Computed values

ordered Sn0.25Ge0.75Se0.25Te0.75 in Pm, Pb substitutional on Sn, 1 out of 4
functional: HSE06 hybrid DFT
theoretical largest Eg near the Fermi energy: 0.729 eV
theoretical E_LUMO − E_HOMO: 0.729 eV

CaTlTeI in R3m, sheet, 1 layer
functional: DFT-LDA
enthalpy of formation: -1.17 eV/atom

Ru-Rh-Pt compound RuRh4Pt7 in P-3m1, Cu substitutional on Pt (site 1 of 4), dopant: Cu, 14.3%
functional: r2SCAN meta-GGA
unit-cell edge length a: 2.733 Å
lattice parameter c: 26.65 Å
average nearest-neighbor distance at the 12-coordinate dopant site: 2.662 Å
relative change in mean atomic volume: -1.782 %

MgYAuCu in F-43m, Ag substituting for Au, 1 in 8
functional: HSE06 hybrid DFT
N(E) within ~0.4 eV of EF: 0.540 states/eV per atom

Zr-Ag-Cu compound ZrAgCu in P-6m2, Sc substitutional on Zr, 1 out of 12
functional: SG4
N(E) within ~0.4 eV of EF: 0.673 states/eV per atom

SrCaPd4In2 in P-6m2, neutral In vacancy, 32-atom cell, from the pure elements
functional: r2SCAN meta-GGA
E_form: 2.41 eV

ReTl2Cl2Br4 in C2/m, (110) facet, t_film = 17.2 Å
functional: HISS
remark: not the ground state
theoretical VBM–CBM gap: 3.10 eV

Mg4Pt2PdAg in R-3m
functional: HSE06 hybrid DFT
theoretical VBM–CBM gap: 0.00 eV

tantalum niobium oxide (Ta2NbO6) in P4_2/mnm, (101) facet, t_film = 8.6 Å
functional: SCAN+rVV10
E_vac − E_VBM: 5.04 eV

Na2LiTlCl6 in R3, neutral Na vacancy (site 2 of 2), 40-atom cell
functional: r2SCAN meta-GGA
average outward displacement of the defect's nearest neighbors: 0.009 Å
maximum atomic displacement in the host lattice: 0.292 Å

RuWO5 in Pmma
functional: DFT (PBEsol)
N(E) within ~0.4 eV of EF: 0.259 states/eV per atom

thallium zinc fluoride (Tl2ZnF4) in I4/mmm, (100) facet, t_film = 8.2 Å
functional: r2SCAN+SOC
conduction band minimum below the vacuum level: 2.42 eV

BaSrZn2 in R3m, neutral Zn vacancy (site 1 of 2), 28-atom cell, from the pure elements
functional: r2SCAN meta-GGA
E_form: 0.88 eV

ordered InP0.6As0.2Sb0.2 in Cm, neutral In monovacancy (next to 2 As, 1 P and 1 Sb), pure-element reservoirs, 30-atom supercell
functional: HSE06 hybrid DFT
E_form: 2.70 eV

Sc3NiIn2 in P4/mmm
functional: WC
remark: doubtful: a missing or small moment may come from starting with too little spin, or none
magnetization M: 0.00 μ_B/atom

Pt-Sn-Bi compound Pt2SnBi, (001)-cut slab, ~15 Å thick ({10-10} of the parent hexagonal lattice)
functional: r2SCAN meta-GGA
remark: doubtful
N(E) within ~0.2 eV of EF: 0.422 states/eV per atom

Y-Pt-Ga compound Y6Pt13Ga4 in Im-3m
functional: HSE03
N(E) within ~0.4 eV of EF: 0.307 states/eV per atom

lanthanum rhodium gallium germanide (LaRh2GaGe) in I4mm, neutral Ge-on-Rh antisite defect, pure-element reservoirs, 25-atom supercell
functional: r2SCAN meta-GGA
E_form: 1.91 eV

Co-Cu-Ga compound Co4CuGa5 in P4/mmm, (110) facet, t_film = 6.0 Å
functional: r2SCAN+rVV10
N(E) within ~0.2 eV of EF: 0.527 states/eV per atom
spin polarization P close to the Fermi level: -15.97 %
maximum local spin moment: 1.644 μB

Y3NpSb4 in Pm-3m
functional: HISS
magnetization M: 0.46 μ_B/atom

Ti2NbB4 in Immm
functional: DFT (PBEsol)
enthalpy of formation: -0.96 eV/atom

sodium barium ruthenium oxide (NaBa3RuO6) in R-3c, K substitutional on Ba, 1 out of 12
functional: r2SCAN meta-GGA
remark: not the ground state
total spin moment ms of the cell: 11 μB
maximum local spin moment: 1.637 μB

ordered Cd0.2Zn0.8O in I-4, P substitutional on O (next to 1 Cd and 3 Zn), 1 out of 15
functional: r2SCAN+D4
total spin moment ms of the cell: 1 μB
maximum local spin moment: 0.344 μB

Ru-Pt-Pd compound RuPt4Pd in P4/mmm
functional: DFT (PBEsol)
N(E) within ~0.4 eV of EF: 1.286 states/eV per atom
Hill shear modulus: 104.5 GPa
modulus of elasticity (Hill average): 279.1 GPa
elastic stiffness c11: 452.1 GPa
elastic stiffness c12: 180.9 GPa
elastic stiffness c13: 223.0 GPa

barium iridium oxide (Ba3IrO7) in P4/mbm, (100) facet, t_film = 3.9 Å
functional: DFT (PBEsol)
magnetization M: 0.09 μ_B/atom

cadmium oxide (CdO) in P6_3/mmc
functional: HSE06 hybrid DFT
theoretical min. direct gap: 1.366 eV
expt.: CdO (Fm-3m): smallest direct gap = 2.29 eV (polycrystal, optical, degenerate n-type, annealed at 1000 C, Burstein shifted, photocurrent spectroscopy)

Sc2RuNi in Fm-3m, Zr substituting for Sc, 1 in 16
functional: r2SCAN meta-GGA
substitution energy E_sub: -0.01 eV

Hf2GaBi3 in P-4m2
functional: r2SCAN+D3(BJ)-ATM
N(E) within ~0.4 eV of EF: 0.402 states/eV per atom

titanium ruthenium germanide (TiRuGe) in Pnma, As substitutional on Ge, 1 out of 8
functional: BEEF-vdW
remark: doubtful: it includes the strain energy of another functional's geometry
substitution energy E_sub: -0.41 eV

Sr-Pd-Zn compound Sr2PdZn in R3m, (11-20) facet, t_film = 4.4 Å
functional: r2SCAN meta-GGA
average nearest-neighbor distance: 2.718 Å
distance between the top and bottom atomic planes of the slab: 3.046 Å
shortest nearest-neighbor distance: 2.467 Å

Ni3AgCu4 in Pmm2, In substituting for Ag, 1 in 4
functional: MACE-MPA-0 (machine-learned potential)
substitution energy E_sub: -0.49 eV

In2CuAsSe2 in I-4m2, Sb substitutional on Se, 1 out of 10
functional: DFT (PBEsol)
substitution energy E_sub: 1.39 eV